Calculated properties

## AgNi₃Ru₂ in P4/mmm
HSE results
enthalpy of formation: 0.33 eV/atom

## Al5N4Sb in I-4m2
r2SCAN-L results
enthalpy of formation: -1.05 eV/atom

## LiCsS in R-3m
mBEEF results
enthalpy of formation: -1.17 eV/atom

## Zn₄CuAg in P4/mmm
GGA-PBEsol results
enthalpy of formation: 0.12 eV/atom

## PbSn3Se4 in Cmmm
optB88-vdW results
enthalpy of formation: -0.51 eV/atom

## Re2MoS4Se2 in P-6m2
HSE06+D3(BJ) results
remark: doubtful
enthalpy of formation: -0.52 eV/atom

## CdLi₂I₄ in C2/m
HSE results
enthalpy of formation: -1.12 eV/atom

## CsPbBiBr6 in P312
r2SCAN+D3(BJ) results
remark: doubtful: it includes the strain energy of another functional's geometry
enthalpy of formation: -1.37 eV/atom